HSE06 ΔSCF on r²SCAN+rVV10 geometries run on hydroxylated monoclinic ZrO2(-111), with 4.5 bridging OH per nm², Cl atom (in C3H7Cl2Si; bonded to Si, and to Zr of the surface; Cl-Si 2.20 Å, Cl-surface Zr 2.74 Å) of reacted Si(nPr)Cl3 (split into C3H7Cl2Si (on O and Zr) and Cl (on Zr)), coverage 0.75 per nm² (remark: not checked against measurements; other products may be lower) finished: core-level Cl 2p3/2 binding-energy shift (relative to Cl bonded to Si in gaseous Si(nPr)Cl3) = -1.75 eV
rev-vdW-DF2 run on the reaction SiI2N(CH3)2* → N(CH3)2* + SiI2* on Si-terminated NbSi2(10-12) (remark: not checked against measurements; the surface itself rearranges) finished: ΔrE for separately adsorbed species = -0.19 eV
RPBE on rescaled rev-vdW-DF2 geometries run on Ga substituting for one Al atom at a depth of 5.4 Å in Al-terminated Al3Ti(110) (remark: the same calculation in rev-vdW-DF2 missed its lab check on pure metals) finished: substitutional incorporation energy (Ga source: gaseous GaH3 minus 3/2 H2, Al sink: crystalline Al) = -1.11 eV
PBE0-D3(BJ)/SMD//B3LYP-D4 with no outer waters run on aqueous conversion of [HfCl(OH)2(H2O)4]⁺ (pentagonal bipyramidal, singlet) to [HfCl(OH)2(H2O)5]⁺ (dodecahedral, singlet), balancing H2O in the liquid state (remark: not checked against measurements) finished: ΔG° at 25 °C = 21.7 kJ mol⁻¹
HSE06 ΔSCF run on HfO2/SiO2 on Si(001) (model 2), Si atom (bonded to 1 H at 1.49 Å, 1 O at 1.64 Å and 2 Si at 2.33 Å; 0.5 Å into the Si from the Si/SiO2 interface at the channel's lower face) in a stack (remark: atoms' shifts narrowly missed their lab check; one small model of the interface; the frozen core made Si's shifts 12% too large in test molecules) finished: core-level shift (CLS) of Si 2p from its mean binding energy at interior sites of the silicon layer = 0.93 eV
CCSD(T)//ωB97X-D3(BJ) run on gaseous SeHI, name: hydridoiodoselenium (remark: not checked against measurements; probably a little low, as the bonds to iodine come out too short) finished: vertical electron affinity = 0.74 eV, vertical detachment energy (VDE) of the anion = 2.54 eV
GGA-PBEsol run on fcc Cu(111)/hcp Ru(0001) (7 atomic layers)/fcc Cu(111) stack, stacking sequence from the bottom, 13:12:13 surface-cell match, coherency strain at most 1.8%, relative azimuthal rotation of close-packed rows between neighbours 16° then 16°, untwinned leads of identical orientation (remark: the same calculation in r2SCAN missed its lab check; an idealized interface) finished: work of adhesion Wad at the Ru/upper Cu interface = 3.57 J/m2
r²SCAN+rVV10 run on bare Cu(111), reaction C4H10N* + H2O → BuNH2 + OH* at a full inhibitor layer of butylamine (bound by BuNH2 → C4H10N* + ½ H2; 6.1 per nm²), 1.48 nm² cell (remark: an unconfirmed saddle) finished: partial charge of the reacting N atom at the transition state from Bader analysis = -1.16 e, partial charge of the reacting O atom at the transition state from Bader analysis = -1.24 e, partial charge of the reacting H atom at the transition state from Bader analysis = 0.59 e
RPBE-D3//r²SCAN+rVV10 run on Al2Cl6 on α-cristobalite SiO2(101) with 4.9 single silanols per nm², 0.61 intact molecules per nm² (remark: the same calculation in r2SCAN+rVV10 missed its lab check; partly dissociated, with a bond stretched by over 18%; at best metastable, as a reacted form is lower in r2SCAN+rVV10) finished: adsorption energy, negative when adsorption is favourable = -1.10 eV
PBEsol+SOC + Landauer transport run on Σ33 (441)[1-10] symmetric tilt grain boundary in CsCl-type IrAl (remark: the same calculation in r2SCAN missed its lab check on pure metals' clean boundaries; may not be converged) finished: specific resistance = 8.27 fΩ m², average electron reflection coefficient = 71.7 %, conductance per area from the Landauer formula = 0.08665 ×10¹⁵ S/m²
HSE06 (relaxed in HSE06) run on oxygen vacancy in amorphous In–Ga–Zn–O (In:Ga:Zn = 5:1:6) (remark: a learned potential made the glass; probably too shallow; leaves out levels buried in the valence band; some of its traps are shallow in r2SCAN, and may ionise in a larger cell) finished: σ_sites of the occupied KS defect level, charge 0 = 0.31 eV
HSE06 on r²SCAN geometries run on 4H-SiC (space group P6₃mc) in which In replaces 2.78% of the C atoms (1.3×10²¹ cm⁻³), periodic neutral impurity centers of 3m symmetry, hexagonal site with a first shell of 4 Si, pristine r2SCAN lattice vectors, non-SOC calculation (remark: not checked against measurements; another form is close in energy, and other methods may prefer it) finished: calculated mean energy of the second-lowest majority-spin impurity band in the gap (above the valence band edge) = 1.48 eV, calculated bottom of the second-lowest majority-spin impurity band in the gap (above the valence band edge) = 1.28 eV, calculated top of the second-lowest majority-spin impurity band in the gap (above the valence band edge) = 2.09 eV, filling of the second-lowest majority-spin impurity band in the gap = 100 %, share on In of the second-lowest majority-spin impurity band in the gap = 30 %, proportion of the second-lowest in-gap impurity band localised on the neighbours of In (majority spin) = 26 %
CCSD(T)//ωB97M-V run on gas-phase reaction MoBr4 + H2 → MoHBr3 + HBr (remark: not checked against measurements; oxidative addition wasn't searched) finished: one-step enthalpic barrier at 298 K, measured from the isolated reactants = 121.2 kJ mol⁻¹
harmonic transition-state theory on r²SCAN+rVV10//rev-vdW-DF2 run on reaction CH3CH2C(O)CHCCHC* + O* → CH3CHC(O)CHCCHC* + OH* on the Ru(0001) surface (remark: the same calculation in rev-vdW-DF2 missed its lab check on barriers; the barrier may be too low, as DFT didn't follow the whole path) finished: log10 of the forward reaction rate per site in s⁻¹ at unit coverages and 200 °C = -0.9, log10 of the forward reaction rate per site in s⁻¹ at unit coverages and 300 °C = 1.5, log10 of the forward reaction rate per site in s⁻¹ at unit coverages and 400 °C = 3.3, log10(k_rev/s⁻¹) at 300 °C, per site at unit coverages = 5.7
ωB97M-V//ωB97X-D3(BJ) run on gas-phase dissociative ionization e⁻ + 1-C6H12 → nPr + allyl⁺ + 2 e⁻, parent molecule: 1-hexene, allyl: allyl radical finished: thermodynamic threshold energy at 0 K = 11.13 eV
r²SCAN+rVV10 run on Hf0.5Zr0.5O2 (polar orthorhombic Pca2₁) doped with Mg on 3.12% of the cation sublattice and charge-balanced by vacancies on 1.56% of O sites, Zr16Hf15MgO63 SQS supercell, one configuration, matched to the polar phase's (111) plane at -3% biaxial strain, own lowest-energy orientation finished: V per cation = 32.43 Å3, average in-plane stress (positive = tensile, negative = compressive) = -12.5 GPa
HSE run on near-interface N vacancy in Al2O3/GaN(0001), 0.9-Å depth in GaN relative to interface 2, (000-1) (N-polar) GaN face adjoining Al2O3, bonded to 1 Al plus 3 Ga atoms (remark: one site in one model; a metastable level; this method missed its lab check) finished: Fermi level position above the GaN VBM where the stable charge state changes between +2 and +1 = 0.74 eV, (+2/+1) charge transition level below the CBM of GaN = 2.47 eV, defect level (+2/+1) above EV of a-Al2O3 = 2.19 eV, Ec − E(+2/+1), amorphous Al2O3 = 3.25 eV
r²SCAN ΔSCF on r²SCAN+rVV10 geometries run on HfO2(-111) (monoclinic, hydroxylated, 2.3 terminal OH nm⁻² + 2.3 bridging OH nm⁻²), C atom (bonded to 3 H and O; one of 3 alike) of intact adsorbed Si(nPr)(OMe)3, 0.76 nm⁻² coverage (remark: its lab check passed, but had no case like this) finished: C 1s binding energy (referenced to the vacuum level of the adsorbate-free surface, calibrated to one measured line) = 291.28 eV
DLPNO-CCSD(T)/CBS//B3LYP-D4 plus ωB97M-V/SMD solvation run on reaction of H2O with Si(OH)3(CH2OH) in water to give CH3OH and Si(OH)4, undissociated solutes at 1 mol L⁻¹ in pure water, no explicit solvent molecules (remark: checked against only a few measurements) finished: reaction Gibbs energy ΔrG at 25 °C = -119.9 kJ mol⁻¹
PBE0-D3(BJ) run on gaseous WOCl4(OMe2) finished: permanent dipole moment = 4.47 D, E(HOMO) = -8.58 eV, calculated E_LUMO − E_HOMO = 4.13 eV, ZPE = 239.9 kJ mol⁻¹, standard molar entropy at 298 K = 492 J/(mol K), ω of the strongest IR band (harmonic) = 369 1/cm
r²SCAN+rVV10 run on polar orthorhombic (Pca21) ZrO2 with Y on 12.5% of the cation sites and Mo on 6.25% of the cation sites, stress-free, one quasi-random Zr26Y4Mo2O64 cell, single domain, axis 1 the long one and 3 along the polarization as counted from fluorite (remark: not checked against measurements) finished: elastic constant C11 = 304 GPa, elastic constant C22 = 343 GPa, elastic constant C33 = 344 GPa, elastic constant C23 = 112 GPa, elastic constant C13 = 90 GPa, elastic constant C12 = 115 GPa
PBEsol on r²SCAN geometries run on CdS (No. 186), bromine on a sulfur site at an I2-type (0001) stacking fault, net charge +1 e (remark: not checked against measurements) finished: dopant segregation energy at the site closest to the fault plane, taken from the side of the polar fault with the lower dopant energy, negative values meaning segregation is favored = 0.026 eV, dopant segregation energy at the most favorable site near the fault, taken from the side of the polar fault with the lower dopant energy, negative values meaning segregation is favored = 0.004 eV
r²SCAN run on low-density a-InGaZnO4 model with ρ = 5.53 g·cm⁻³, Ga atom (neighbours O at 1.83, 1.83 and 1.86 Å; H at 1.64 Å; nearest metal Zn at 3.09 Å; 1.64 Å from the defect) at an O vacancy holding two H (charge +2; as one H on metal and a hydroxyl; the missing O was bonded to 1 Ga and 2 Zn; nearest metals Ga at 2.1 Å, Zn at 2.2 Å, Zn at 2.5 Å, Zn at 3.3 Å and Ga at 3.9 Å) (remark: such values missed their lab check; a learned potential made the glass) finished: ⁷¹Ga quadrupole coupling constant (C_Q) = -12.4 MHz, electric field gradient asymmetry parameter = 0.40
rev-vdW-DF2 run on RhSi(011) surface process Rh(CH2CHCH2)2* + H* → Rh(CH2CHCH2)* + CH3CHCH2* (terminating layer Si, MnP-type crystal, axis order b < a < c) (remark: the saddle is only one stage's, and another may be higher; DFT didn't follow the whole path) finished: Rh–C distance in the transition state, breaking bond = 3.02 Å, C-H bond length in the transition state (forming bond) = 1.10 Å, ν‡ (magnitude of the imaginary frequency, fixed slab) = 109 1/cm, net charge on the adsorbate at the saddle point (Bader partitioning) = -1.21 e, E_ZPE(TS) − E_ZPE(IS) = 0.01 eV